First-principles data

DFT (r2SCAN) predicts that ScRuGa5 (space group P4/mmm) has a density of 6.963 g/cm³, a mean distance to the nearest neighbour of 2.613 Å, a lattice constant a of 4.206 Å, a lattice constant c of 6.668 Å and a mean distance from the Ru site to its 8 nearest neighbours of 2.503 Å.
DFT (r2SCAN) gives VMnGa (space group I4mm) (-1.5% uniaxial strain along [001]) a volume of 12 Å³/atom.